Relaxed structures from a DFT study of Cd on Ga's site at the Ga core of the 30° Shockley partial in GaSb (F-43m)

They can include metastable forms and reference structures, such as a clean host or a free molecule. Learned potentials proposed many of the starting structures, and made any amorphous part.

The defect in the dipole's cell (CdGa287Sb288), relaxed in r2SCAN:
576
Lattice="23.1983 -21.2788 1.0439 21.9976 21.2788 -0.9209 0 0 17.3492" pbc="T T T"
Sb 13.517 10.187 -0.395
Ga 16.042 11.067 -0.254
Ga 31.075 11.066 -0.31
Sb 18.606 6.637 -0.201
Sb 26.131 6.621 -0.166
Ga 21.116 7.513 -0.166
Ga 28.627 7.501 -0.221
Sb 21.086 10.169 -0.181
Sb 28.593 10.154 -0.227
Ga 23.592 11.047 -0.175
Sb 16.062 13.729 -0.226
Ga 18.584 14.605 -0.151
Ga 26.092 14.588 -0.167
Ga 18.673 3.983 -0.128
Ga 26.206 3.967 -0.105
Sb 23.592 13.705 -0.137
Sb 26.124 17.244 -0.087
Sb 18.648 17.265 -0.056
Ga 21.17 18.15 -0.032
Sb 14.019 -0.48 0.149
Ga 23.831 0.429 0.05
Ga 16.462 0.451 0.057
Ga 14.037 -3.143 0.305
Ga 29.059 -3.103 0.256
Sb 34.107 -3.912 0.365
Ga 11.61 -6.827 0.503
Ga 34.167 -6.565 0.508
Sb 11.628 -4.213 0.509
Sb 9.079 -7.581 0.641
Ga 6.61 -3.129 0.771
Cd 36.716 -3.032 0.907
Sb 6.651 -0.451 0.933
Ga 4.214 0.482 1.047
Sb 44.593 -0.46 1.185
Ga 42.111 0.435 1.256
Sb 4.567 3.123 1.306
Ga 7.123 3.992 1.373
Sb 36.966 -0.314 1.489
Sb 7.181 6.653 1.476
Ga 37.321 4.056 1.635
Sb 37.358 6.697 1.671
Ga 9.718 7.507 1.689
Ga 12.258 11.121 1.742
Sb 12.36 3.047 1.829
Sb 34.823 3.256 1.845
Ga 32.363 7.564 1.805
Sb 32.342 10.203 1.829
Ga 14.867 3.979 1.946
Sb 14.811 6.639 1.857
Sb 29.89 6.631 1.938
Sb 17.311 10.177 1.927
Ga 27.342 11.036 1.949
Sb 10.367 -0.673 2.004
Ga 29.955 3.974 2.007
Sb 22.375 6.624 2.011
Ga 17.33 7.519 1.951
Ga 24.877 7.503 2.003
Sb 24.843 10.157 1.99
Ga 19.825 11.057 1.984
Sb 19.839 13.716 2.02
Sb 27.332 13.688 1.982
Ga 22.349 14.598 2.042
Sb 32.551 -0.437 2.131
Sb 19.944 3.091 2.064
Sb 27.468 3.084 2.066
Ga 22.446 3.97 2.076
Sb 22.404 17.256 2.131
Ga 24.909 18.151 2.108
Sb 25.133 -0.455 2.209
Ga 20.098 0.441 2.24
Ga 27.628 0.428 2.166
Sb 17.61 -0.448 2.287
Ga 12.735 0.44 2.262
Sb 20.26 -18.171 2.392
Ga 22.761 -17.269 2.353
Sb 22.834 -14.612 2.435
Ga 25.343 -13.726 2.443
Ga 22.831 -6.641 2.439
Sb 22.766 -3.987 2.368
Ga 17.753 -3.102 2.395
Ga 25.269 -3.108 2.371
Ga 17.85 -13.704 2.503
Sb 17.855 -11.054 2.527
Sb 25.367 -11.068 2.474
Ga 20.353 -10.175 2.477
Ga 27.882 -10.188 2.517
Sb 20.329 -7.521 2.458
Sb 27.874 -7.529 2.49
Ga 15.314 -6.661 2.538
Sb 15.272 -4.006 2.482
Sb 30.327 -3.978 2.48
Ga 32.84 -3.073 2.493
Ga 30.39 -6.639 2.565
Ga 10.338 -3.262 2.614
Sb 32.945 -11.093 2.678
Ga 12.85 -10.221 2.666
Sb 12.835 -7.578 2.695
Sb 35.481 -7.479 2.714
Ga 34.828 0.747 2.666
Ga 7.826 -6.713 2.826
Sb 7.843 -4.07 2.885
Ga 38.025 -6.636 2.996
Ga 8.111 0.455 2.992
Sb 38.119 -3.996 3.123
Ga 40.627 -3.142 3.201
Sb 3.051 -0.458 3.219
Ga 0.577 0.455 3.288
Sb 40.889 -0.475 3.419
Ga 38.437 0.446 3.546
Sb 8.433 3.071 3.528
Sb 38.552 3.123 3.766
Ga 10.999 3.888 3.921
Sb 10.996 6.577 3.89
Ga 36.114 7.563 3.857
Sb 13.517 10.186 3.939
Ga 33.624 4.188 4.01
Sb 33.589 6.793 3.994
Ga 13.515 7.507 3.999
Ga 31.094 11.055 4.024
Sb 18.599 6.629 4.136
Ga 28.638 7.514 4.112
Sb 28.6 10.166 4.107
Ga 16.046 11.049 4.092
Sb 16.068 13.71 4.124
Sb 16.151 3.092 4.158
Sb 31.214 3.087 4.161
Ga 18.667 3.973 4.212
Ga 26.209 3.966 4.228
Sb 26.143 6.622 4.168
Ga 21.111 7.509 4.171
Sb 21.087 10.166 4.153
Ga 23.595 11.049 4.161
Sb 23.605 13.708 4.196
Ga 18.586 14.595 4.197
Ga 26.109 14.594 4.168
Sb 26.16 17.255 4.245
Ga 31.289 0.401 4.301
Sb 23.716 3.086 4.254
Sb 18.675 17.254 4.314
Ga 21.181 18.15 4.327
Sb 21.395 -0.451 4.394
Sb 28.812 -0.457 4.389
Ga 16.293 0.447 4.426
Ga 23.882 0.434 4.371
Sb 23.999 -18.16 4.515
Ga 26.52 -17.259 4.526
Ga 21.508 -3.104 4.528
Sb 13.791 -0.475 4.543
Ga 19.032 -17.257 4.581
Sb 26.597 -14.603 4.615
Ga 21.589 -13.718 4.612
Sb 21.602 -11.061 4.643
Ga 24.108 -10.181 4.639
Sb 24.088 -7.526 4.619
Ga 26.598 -6.651 4.643
Ga 19.077 -6.644 4.628
Sb 19.017 -3.99 4.561
Sb 26.53 -3.996 4.568
Ga 14.009 -3.124 4.645
Ga 29.034 -3.104 4.608
Sb 19.092 -14.602 4.654
Ga 29.121 -13.721 4.678
Sb 29.159 -11.057 4.699
Ga 16.606 -10.18 4.707
Sb 16.583 -7.53 4.693
Sb 34.264 -3.871 4.735
Sb 14.12 -11.082 4.802
Ga 31.685 -10.172 4.818
Sb 31.702 -7.496 4.759
Ga 11.547 -6.651 4.849
Ga 34.226 -6.554 4.849
Sb 11.524 -3.98 4.86
Sb 9.073 -7.575 4.977
Ga 6.67 -3.142 5.101
Ga 36.852 -3.092 5.249
Sb 6.918 -0.476 5.21
Ga 34.897 0.712 5.177
Ga 4.418 0.455 5.337
Sb 44.518 -0.458 5.561
Ga 42.037 0.448 5.643
Sb 4.596 3.113 5.632
Sb 37.181 -0.46 5.705
Ga 7.138 3.985 5.691
Sb 7.193 6.649 5.801
Ga 37.344 4.077 5.941
Sb 37.364 6.711 6.009
Ga 9.725 7.505 6.018
Sb 34.877 3.206 6.093
Ga 12.259 11.105 6.081
Sb 12.322 3.027 6.186
Sb 14.799 6.621 6.199
Ga 32.352 7.581 6.196
Sb 32.338 10.216 6.192
Ga 14.847 3.954 6.291
Ga 29.943 3.979 6.307
Sb 22.379 6.624 6.345
Sb 29.882 6.636 6.279
Ga 17.323 7.499 6.292
Ga 24.88 7.5 6.335
Sb 17.314 10.157 6.266
Sb 24.844 10.154 6.325
Ga 19.829 11.043 6.321
Ga 27.342 11.03 6.288
Sb 27.329 13.681 6.325
Sb 32.749 -0.38 6.411
Sb 19.95 3.089 6.398
Sb 27.459 3.086 6.407
Ga 22.45 3.97 6.411
Sb 19.85 13.702 6.357
Ga 22.359 14.592 6.375
Ga 24.932 18.157 6.437
Ga 20.124 0.441 6.535
Ga 27.579 0.432 6.547
Sb 22.431 17.251 6.467
Sb 17.643 -0.454 6.557
Sb 25.098 -0.457 6.575
Sb 20.253 -18.164 6.736
Ga 22.758 -17.263 6.696
Sb 22.76 -3.988 6.714
Ga 17.753 -3.106 6.718
Ga 25.261 -3.109 6.716
Sb 22.831 -14.606 6.775
Ga 17.858 -13.702 6.837
Ga 25.341 -13.714 6.783
Sb 25.372 -11.057 6.811
Ga 20.354 -10.173 6.818
Sb 20.326 -7.521 6.802
Sb 27.89 -7.514 6.825
Ga 22.827 -6.642 6.782
Sb 15.274 -4.011 6.801
Sb 30.381 -3.955 6.796
Ga 32.905 -3.021 6.823
Ga 12.568 0.424 6.763
Sb 17.857 -11.052 6.868
Ga 27.89 -10.175 6.856
Ga 15.32 -6.665 6.864
Ga 30.411 -6.621 6.899
Sb 32.946 -11.094 7.014
Ga 12.849 -10.223 6.969
Sb 12.838 -7.582 6.961
Sb 35.475 -7.495 7.066
Ga 10.308 -3.257 7.139
Ga 7.821 -6.725 7.17
Ga 38.008 -6.65 7.325
Sb 7.821 -4.085 7.257
Sb 38.052 -3.985 7.452
Ga 40.594 -3.116 7.518
Sb 3.112 -0.451 7.482
Ga 7.939 0.483 7.498
Ga 0.635 0.458 7.569
Sb 10.29 -0.665 7.752
Sb 40.765 -0.45 7.804
Sb 8.394 3.094 7.884
Ga 38.269 0.477 7.957
Sb 38.511 3.139 8.101
Sb 10.985 6.585 8.231
Ga 36.108 7.569 8.196
Ga 10.978 3.899 8.27
Ga 33.645 4.009 8.312
Sb 33.625 6.667 8.316
Ga 13.51 7.505 8.338
Sb 13.518 10.182 8.278
Sb 28.593 10.154 8.448
Ga 16.046 11.05 8.418
Ga 31.074 11.068 8.368
Sb 16.073 13.714 8.447
Sb 16.17 3.087 8.494
Sb 31.179 3.115 8.487
Ga 18.675 3.976 8.546
Sb 18.61 6.627 8.472
Sb 26.13 6.622 8.509
Ga 21.119 7.508 8.508
Ga 28.626 7.501 8.454
Sb 21.091 10.163 8.493
Ga 23.597 11.043 8.499
Sb 23.599 13.7 8.537
Ga 18.595 14.594 8.524
Ga 26.098 14.586 8.507
Ga 31.41 0.47 8.555
Sb 23.709 3.084 8.595
Ga 26.203 3.969 8.569
Sb 26.135 17.243 8.588
Sb 18.667 17.255 8.62
Ga 21.187 18.153 8.645
Sb 21.338 -0.45 8.745
Sb 28.914 -0.448 8.688
Ga 16.461 0.45 8.732
Ga 23.829 0.431 8.723
Sb 24.014 -18.159 8.845
Sb 14.018 -0.481 8.824
Ga 19.018 -17.27 8.924
Ga 26.533 -17.261 8.852
Sb 26.603 -14.604 8.943
Sb 18.996 -3.987 8.901
Sb 26.555 -3.985 8.896
Ga 21.488 -3.103 8.865
Ga 29.071 -3.099 8.93
Sb 19.081 -14.611 8.995
Ga 21.582 -13.723 8.953
Ga 29.129 -13.732 9.009
Sb 21.604 -11.065 8.981
Sb 29.16 -11.065 9.035
Ga 16.593 -10.185 9.045
Ga 24.11 -10.18 8.977
Sb 16.565 -7.532 9.034
Sb 24.097 -7.523 8.954
Ga 19.06 -6.642 8.968
Ga 26.609 -6.643 8.977
Ga 14.036 -3.144 8.98
Sb 14.095 -11.061 9.142
Sb 31.695 -7.5 9.1
Sb 34.227 -3.877 9.093
Ga 31.685 -10.177 9.156
Ga 11.61 -6.826 9.178
Ga 34.216 -6.563 9.198
Sb 11.628 -4.213 9.183
Sb 9.079 -7.58 9.317
Ga 6.618 -3.129 9.446
Ga 36.775 -3.043 9.598
Sb 6.654 -0.451 9.608
Ga 4.218 0.483 9.723
Sb 44.596 -0.458 9.86
Ga 42.116 0.442 9.932
Sb 4.569 3.123 9.981
Ga 7.124 3.992 10.048
Sb 36.94 -0.4 10.105
Sb 7.181 6.653 10.151
Ga 37.319 4.048 10.311
Sb 37.355 6.689 10.345
Ga 9.718 7.504 10.363
Ga 12.259 11.099 10.421
Sb 12.36 3.046 10.503
Sb 34.834 3.21 10.513
Sb 14.812 6.635 10.532
Ga 32.362 7.562 10.484
Sb 32.341 10.202 10.507
Ga 14.867 3.977 10.62
Sb 29.888 6.631 10.614
Ga 17.334 7.506 10.622
Sb 17.319 10.161 10.594
Ga 27.342 11.035 10.625
Sb 10.368 -0.673 10.68
Sb 19.943 3.09 10.741
Sb 27.464 3.086 10.74
Ga 29.951 3.975 10.682
Sb 22.375 6.624 10.688
Ga 24.877 7.502 10.679
Sb 24.844 10.156 10.666
Ga 19.83 11.05 10.656
Sb 19.847 13.709 10.694
Sb 27.334 13.687 10.658
Ga 22.356 14.594 10.714
Sb 32.521 -0.443 10.807
Ga 27.622 0.431 10.84
Ga 22.445 3.969 10.751
Sb 22.42 17.252 10.801
Ga 24.921 18.152 10.78
Sb 25.129 -0.455 10.882
Ga 12.736 0.44 10.937
Ga 20.097 0.441 10.916
Ga 22.765 -17.267 11.028
Sb 22.761 -3.988 11.038
Ga 25.262 -3.109 11.037
Sb 17.609 -0.448 10.962
Sb 20.263 -18.17 11.067
Sb 22.834 -14.611 11.11
Ga 25.345 -13.725 11.117
Sb 25.369 -11.067 11.148
Sb 20.327 -7.524 11.131
Ga 22.828 -6.643 11.112
Sb 30.351 -3.98 11.143
Ga 17.751 -3.102 11.07
Ga 17.848 -13.712 11.178
Sb 17.853 -11.061 11.201
Ga 20.35 -10.178 11.151
Ga 27.885 -10.186 11.191
Sb 27.877 -7.528 11.163
Ga 15.313 -6.661 11.214
Ga 30.394 -6.64 11.243
Sb 15.271 -4.006 11.158
Ga 32.868 -3.063 11.199
Ga 12.847 -10.218 11.343
Ga 10.34 -3.262 11.29
Sb 32.943 -11.096 11.355
Sb 12.834 -7.576 11.371
Sb 35.479 -7.501 11.405
Ga 34.811 0.695 11.353
Ga 7.826 -6.712 11.502
Ga 38.015 -6.659 11.647
Sb 7.846 -4.069 11.562
Sb 38.068 -3.996 11.724
Ga 8.113 0.455 11.668
Ga 40.617 -3.133 11.84
Sb 3.051 -0.459 11.894
Ga 0.576 0.454 11.965
Sb 40.886 -0.476 12.088
Ga 38.413 0.379 12.218
Sb 8.433 3.07 12.202
Sb 38.538 3.077 12.425
Ga 36.11 7.559 12.529
Ga 10.999 3.886 12.595
Sb 10.995 6.575 12.564
Sb 13.517 10.178 12.619
Ga 33.63 4.159 12.675
Sb 33.591 6.769 12.663
Ga 13.515 7.502 12.674
Ga 16.047 11.04 12.746
Ga 31.093 11.056 12.699
Sb 16.151 3.092 12.834
Sb 31.209 3.084 12.835
Sb 18.599 6.629 12.813
Sb 26.142 6.623 12.845
Ga 21.11 7.509 12.847
Ga 28.637 7.514 12.788
Sb 21.087 10.166 12.83
Sb 28.599 10.166 12.784
Ga 23.594 11.049 12.837
Sb 16.073 13.695 12.772
Ga 26.108 14.594 12.843
Sb 23.715 3.085 12.93
Ga 18.667 3.974 12.889
Ga 26.207 3.967 12.905
Sb 23.605 13.707 12.873
Ga 18.587 14.593 12.864
Sb 26.161 17.255 12.922
Ga 23.881 0.434 13.046
Ga 31.276 0.401 12.986
Sb 18.667 17.253 12.959
Ga 21.176 18.148 12.979
Sb 21.394 -0.451 13.07
Sb 28.802 -0.461 13.061
Ga 16.293 0.447 13.101
Sb 24 -18.161 13.19
Ga 26.521 -17.26 13.201
Sb 19.016 -3.991 13.235
Sb 26.521 -4 13.227
Ga 21.508 -3.104 13.201
Sb 13.792 -0.474 13.219
Ga 19.019 -17.278 13.255
Sb 19.083 -14.619 13.328
Sb 26.596 -14.604 13.29
Ga 21.581 -13.727 13.287
Sb 21.597 -11.069 13.317
Ga 24.103 -10.186 13.312
Sb 24.083 -7.53 13.29
Ga 26.593 -6.655 13.314
Ga 19.076 -6.645 13.302
Ga 14.01 -3.124 13.321
Ga 29.021 -3.109 13.261
Ga 29.119 -13.724 13.353
Sb 29.157 -11.061 13.374
Ga 16.605 -10.183 13.38
Sb 16.583 -7.533 13.367
Sb 31.698 -7.503 13.437
Sb 34.245 -3.881 13.436
Sb 14.118 -11.086 13.475
Ga 31.683 -10.178 13.496
Ga 11.547 -6.65 13.525
Ga 34.222 -6.566 13.537
Sb 11.524 -3.98 13.537
Sb 9.072 -7.574 13.653
Ga 6.671 -3.142 13.778
Ga 36.839 -3.109 13.904
Sb 6.917 -0.475 13.885
Ga 34.898 0.674 13.868
Ga 4.416 0.453 14.012
Sb 44.508 -0.461 14.231
Ga 42.024 0.439 14.33
Sb 4.595 3.111 14.307
Sb 37.182 -0.484 14.407
Ga 7.136 3.983 14.366
Sb 7.191 6.645 14.476
Ga 37.34 4.061 14.601
Sb 37.362 6.698 14.676
Ga 9.723 7.502 14.693
Sb 34.875 3.181 14.765
Ga 12.255 11.107 14.757
Sb 12.321 3.028 14.861
Sb 14.798 6.622 14.876
Ga 32.354 7.576 14.862
Sb 17.307 10.169 14.939
Sb 32.339 10.212 14.863
Ga 14.847 3.956 14.966
Ga 29.943 3.978 14.983
Sb 22.377 6.625 15.021
Sb 29.883 6.635 14.952
Ga 17.32 7.508 14.965
Ga 24.879 7.501 15.011
Sb 24.842 10.156 15.002
Ga 19.824 11.049 14.995
Ga 27.34 11.031 14.964
Sb 19.842 13.708 15.032
Sb 27.327 13.682 15.001
Ga 22.353 14.595 15.048
Sb 32.732 -0.404 15.084
Sb 19.949 3.091 15.075
Sb 27.459 3.084 15.081
Ga 22.45 3.971 15.087
Sb 22.415 17.254 15.134
Ga 24.92 18.156 15.108
Sb 17.644 -0.453 15.232
Ga 20.125 0.442 15.211
Ga 27.579 0.429 15.225
Sb 25.097 -0.459 15.25
Sb 20.248 -18.171 15.411
Ga 22.753 -17.268 15.37
Sb 22.826 -14.611 15.45
Sb 22.762 -3.99 15.385
Sb 30.325 -3.972 15.45
Ga 17.756 -3.107 15.393
Ga 25.263 -3.111 15.385
Ga 12.569 0.424 15.438
Ga 17.855 -13.708 15.51
Ga 25.335 -13.72 15.456
Sb 17.855 -11.057 15.541
Sb 25.365 -11.063 15.484
Ga 20.352 -10.177 15.491
Ga 27.881 -10.184 15.53
Sb 20.325 -7.523 15.476
Sb 27.876 -7.525 15.497
Ga 15.32 -6.665 15.538
Ga 22.827 -6.644 15.455
Sb 15.276 -4.011 15.477
Ga 32.828 -3.052 15.501
Ga 12.85 -10.224 15.643
Sb 12.839 -7.583 15.635
Ga 30.394 -6.635 15.573
Sb 32.943 -11.1 15.691
Sb 35.476 -7.498 15.748
Ga 7.819 -6.724 15.846
Ga 10.308 -3.257 15.815
Sb 7.82 -4.084 15.934
Ga 38.023 -6.665 15.964
Sb 38.077 -4.037 16.045
Ga 40.581 -3.138 16.162
Sb 3.107 -0.452 16.155
Ga 0.628 0.453 16.242
Ga 7.939 0.482 16.173
Sb 10.29 -0.665 16.426
Sb 40.746 -0.463 16.484
Sb 8.394 3.094 16.559
Ga 38.262 0.503 16.671
Sb 38.52 3.162 16.767
Ga 10.977 3.901 16.945
Sb 10.985 6.586 16.906
Ga 36.111 7.565 16.867
Ga 33.642 4.014 16.979
Sb 33.625 6.67 16.984
Ga 13.509 7.51 17.013
Ga 31.418 0.466 17.238
Sb 16.17 3.089 17.169
Sb 31.18 3.111 17.16
Sb 23.711 3.083 17.27
Sb 21.34 -0.451 17.42
Sb 28.918 -0.451 17.363
Sb 24.008 -18.164 17.518
Ga 26.527 -17.267 17.526
Ga 21.495 -3.104 17.541
Ga 19.022 -17.259 17.598
Sb 26.596 -14.612 17.617
Ga 21.584 -13.719 17.628
Sb 24.095 -7.524 17.629
Ga 19.061 -6.643 17.642
Sb 19.001 -3.987 17.575
Sb 26.547 -3.987 17.572
Sb 19.084 -14.602 17.67
Ga 29.12 -13.743 17.683
Sb 21.605 -11.062 17.655
Sb 29.146 -11.081 17.709
Ga 16.594 -10.185 17.718
Ga 24.11 -10.18 17.652
Sb 16.567 -7.532 17.708
Ga 26.606 -6.644 17.653
Sb 14.097 -11.064 17.814
Ga 31.665 -10.198 17.831
Sb 31.669 -7.531 17.771
